DFT results

According to scalar-relativistic r2SCAN, an isolated neutral He–Ca atom pair (lowest electronic state found) has a highest occupied orbital energy (3.25 Å apart) of -3.72 eV, a highest occupied orbital energy (3.5 Å apart) of -3.76 eV and a highest occupied orbital energy (3.75 Å apart) of -3.78 eV.
According to scalar-relativistic r2SCAN, an isolated neutral Br–Ta atom pair (lowest electronic state found) has a highest occupied orbital energy (0.35 Å apart) of -2.80 eV, a highest occupied orbital energy (0.4 Å apart) of -2.69 eV, a highest occupied orbital energy (0.45 Å apart) of -3.16 eV, a highest occupied orbital energy (0.5 Å apart) of -3.25 eV, a highest occupied orbital energy (0.6 Å apart) of -3.88 eV and a highest occupied orbital energy (0.7 Å apart) of -3.94 eV.